Computed values

We ran DFT-r2SCAN on a Zn atom (bonded to 4 O and 1 H; to 5 O without the defect; 1.94 Å from the defect) at an O vacancy holding one H (charge +1; as H on metal; the missing O was bonded to 1 In and 2 Zn; nearest metals Zn at 1.9 Å, In at 2.0 Å, Zn at 2.0 Å, In at 3.2 Å and Zn at 3.3 Å) in amorphous In-Zn oxide (In:Zn = 1:2) (remark: such values missed their lab check; a learned potential made the glass) and found that its ⁶⁷Zn NMR quadrupolar coupling parameter C_Q is -10.4 MHz and its EFG asymmetry parameter η is 0.79.
When a Zn atom (bonded to 4 O; 3.07 Å from the defect) at interstitial H (charge -1; as H on metal; nearest metals Zn at 1.7 Å, Zn at 1.8 Å, Ga at 2.2 Å, Zn at 2.9 Å and Zn at 3.1 Å) in a-In–Ga–Zn–O with cation ratio In:Ga:Zn = 1:1:2 is calculated with LAK on r²SCAN geometries (remark: such values missed their lab check; a learned potential made the glass; usually not the lowest form at this charge; includes a lasting rearrangement of the glass), the ⁶⁷Zn NMR quadrupolar coupling parameter C_Q is 24.1 MHz.
When a Zn atom (bonded to 3 O; 2.56 Å from the defect) at an O vacancy holding two H (charge +2; as one H on metal and a hydroxyl; the missing O was bonded to 1 Ga and 2 Zn; nearest metals Ga at 1.8 Å, Zn at 2.5 Å, Zn at 2.8 Å, In at 3.1 Å and Ga at 3.7 Å) in low-density a-InGaZnO4 model with ρ = 4.75 g·cm⁻³ is calculated with LAK on r²SCAN geometries (remark: such values missed their lab check; a learned potential made the glass), the ⁶⁷Zn NMR quadrupolar coupling parameter C_Q is 54.9 MHz.
When a Zn atom (bonded to 4 O; to 5 O without the defect; 2.56 Å from the defect) at an O vacancy (charge 0; the missing O was bonded to 2 In and 2 Zn; nearest metals In at 1.4 Å, Zn at 1.8 Å, Zn at 2.6 Å, In at 2.6 Å and Zn at 3.1 Å) in a-In–Ga–Zn–O with cation ratio In:Ga:Zn = 5:1:3 is calculated with LAK on r²SCAN geometries (remark: such values missed their lab check; a learned potential made the glass), the ⁶⁷Zn NMR quadrupolar coupling parameter C_Q is 36.5 MHz.
We ran DFT-r2SCAN on a Zn atom (bonded to 4 O; 3.11 Å from the defect) at an O vacancy (charge +2; the missing O was bonded to 1 In, 2 Ga and 1 Zn; nearest metals In at 2.2 Å, Ga at 2.2 Å, Ga at 2.4 Å, Zn at 3.1 Å and Ga at 3.2 Å) in a-In–Ga–Zn–O with cation ratio In:Ga:Zn = 4:2:3 (remark: such values missed their lab check; a learned potential made the glass; the structure isn't a minimum in HSE06) and found that its ⁶⁷Zn NMR quadrupolar coupling parameter C_Q is 23.3 MHz and its EFG asymmetry parameter η is 0.85.
We ran DFT-r2SCAN on a Zn atom (neighbours O at 1.90, 1.94, 1.97 and 2.01 Å; nearest metal Ga at 2.67 Å; 2.49 Å from the defect) at interstitial H (charge +1; as a hydroxyl; nearest metals Zn at 2.3 Å, Zn at 2.5 Å, In at 2.7 Å, Ga at 2.9 Å and Ga at 3.0 Å) in a-In–Ga–Zn–O with cation ratio In:Ga:Zn = 2:2:1 (remark: such values missed their lab check; a learned potential made the glass; includes a lasting rearrangement of the glass) and found that its ⁶⁷Zn NMR quadrupolar coupling parameter C_Q is -22.7 MHz and its EFG asymmetry parameter η is 0.38.
We ran LAK on r²SCAN geometries on a Zn atom (neighbours O at 2.03, 2.04, 2.08 and 2.20 Å; H at 1.74 Å; nearest metal Zn at 2.87 Å; 1.74 Å from the defect) at an O vacancy holding one H (charge +1; as H on metal; the missing O was bonded to 2 In and 2 Zn; nearest metals In at 2.1 Å, Zn at 2.2 Å, Zn at 2.6 Å, In at 2.6 Å and Zn at 3.3 Å) in amorphous In-Zn oxide (In:Zn = 2:1) (remark: such values missed their lab check; a learned potential made the glass) and found that its ⁶⁷Zn NMR quadrupolar coupling parameter C_Q is -15.8 MHz and its EFG asymmetry parameter η is 0.50.
We ran r²SCAN with semicore states on a Zn atom (bonded to 4 O at 1.90 to 2.01 Å) in a-In–Ga–Zn–O with cation ratio In:Ga:Zn = 2:1:2 (pristine, quenched model 1) (remark: such values missed their lab check; a learned potential made the glass) and found that its ⁶⁷Zn NMR quadrupolar coupling parameter C_Q is -22.2 MHz.
We ran DFT-r2SCAN on a Zn atom (bonded to 5 O; 3.53 Å from the defect) at an O vacancy (charge 0; the missing O was bonded to 3 In; nearest metals In at 1.9 Å, In at 2.5 Å, In at 2.5 Å, In at 3.1 Å and In at 3.3 Å) in amorphous In-Zn mixed oxide with a molar In-to-Zn ratio of 5:1 (remark: such values missed their lab check; a learned potential made the glass; it may ionize in a larger cell) and found that its ⁶⁷Zn NMR quadrupolar coupling parameter C_Q is 32.2 MHz and its EFG asymmetry parameter η is 0.74.
We ran HSE06 on r²SCAN geometries on a Zn atom (bonded to 5 O at 1.96 to 2.16 Å) in a-In–Ga–Zn–O with cation ratio In:Ga:Zn = 1:3:6 (pristine, quenched model 2) (remark: such values missed their lab check; a learned potential made the glass; the sign means little, as η is near 1) and found that its ⁶⁷Zn NMR quadrupolar coupling parameter C_Q is 3.6 MHz.
When a Zn atom (neighbours O at 1.98, 2.07, 2.08 and 2.15 Å; H at 1.75 Å; nearest metal In at 2.97 Å; 1.75 Å from the defect) at an O vacancy holding two H (charge 0; as two H on metals; the missing O was bonded to 2 In and 1 Ga; nearest metals Ga at 1.8 Å, In at 2.1 Å, Zn at 3.0 Å, In at 3.2 Å and Zn at 3.4 Å) in a-In–Ga–Zn–O with cation ratio In:Ga:Zn = 5:1:6 is calculated with LAK on r²SCAN geometries (remark: such values missed their lab check; a learned potential made the glass; includes a lasting rearrangement of the glass), the ⁶⁷Zn NMR quadrupolar coupling parameter C_Q is -5.5 MHz and the EFG asymmetry parameter η is 0.77.
When a Zn atom (bonded to 5 O; 2.65 Å from the defect) at an O vacancy holding one H (charge -1; as H on metal; the missing O was bonded to 1 Ga and 3 Zn; nearest metals Ga at 1.5 Å, Zn at 1.7 Å, Zn at 1.8 Å, Zn at 2.0 Å and Ga at 3.3 Å) in amorphous Ga-Zn mixed oxide with a molar Ga-to-Zn ratio of 1:1 is calculated with HSE06 on r²SCAN geometries (remark: such values missed their lab check; a learned potential made the glass; metals trap two of the electrons, and in HSE06 such forms are almost never as stable as charge +1), the ⁶⁷Zn NMR quadrupolar coupling parameter C_Q is 15.2 MHz.
When a Zn atom (bonded to 4 O; 3.08 Å from the defect) at an O vacancy holding one H (charge -1; as H on metal; the missing O was bonded to 1 In and 3 Zn; nearest metals Zn at 1.5 Å, Zn at 1.8 Å, In at 2.0 Å, Zn at 2.5 Å and Zn at 3.1 Å) in amorphous In-Zn oxide (In:Zn = 1:3) is calculated with LAK on r²SCAN geometries (remark: such values missed their lab check; a learned potential made the glass; it may ionize in a larger cell; metals trap two of the electrons, and in HSE06 such forms are almost never as stable as charge +1), the ⁶⁷Zn NMR quadrupolar coupling parameter C_Q is 15.9 MHz.
We ran DFT-r2SCAN on a Zn atom (bonded to 4 O; 3.84 Å from the defect) at an O vacancy (charge +2; the missing O was bonded to 1 In and 3 Zn; nearest metals In at 2.0 Å, Zn at 2.4 Å, Zn at 2.4 Å, Zn at 2.5 Å and Zn at 3.1 Å) in a-In–Ga–Zn–O with cation ratio In:Ga:Zn = 1:1:4 (remark: such values missed their lab check; a learned potential made the glass) and found that its ⁶⁷Zn NMR quadrupolar coupling parameter C_Q is 16.4 MHz and its EFG asymmetry parameter η is 0.04.
When a Zn atom (neighbours O at 1.92, 1.97, 2.03 and 2.44 Å; nearest metal Zn at 2.84 Å; 3.95 Å from the defect) at an O vacancy (charge +2; the missing O was bonded to 3 In and 1 Ga; nearest metals Ga at 1.6 Å, In at 2.1 Å, In at 2.5 Å, In at 2.8 Å and In at 3.3 Å) in a-In–Ga–Zn–O with cation ratio In:Ga:Zn = 4:1:1 is calculated with LAK on r²SCAN geometries (remark: such values missed their lab check; a learned potential made the glass), the ⁶⁷Zn NMR quadrupolar coupling parameter C_Q is 37.6 MHz and the EFG asymmetry parameter η is 0.18.
When a Zn atom (bonded to 5 O at 1.96 to 2.16 Å) in a-In–Ga–Zn–O with cation ratio In:Ga:Zn = 2:1:3 (pristine, quenched model 2) is calculated with DFT-r2SCAN (remark: such values missed their lab check; a learned potential made the glass), the ⁶⁷Zn NMR quadrupolar coupling parameter C_Q is 30.4 MHz and the EFG asymmetry parameter η is 0.63.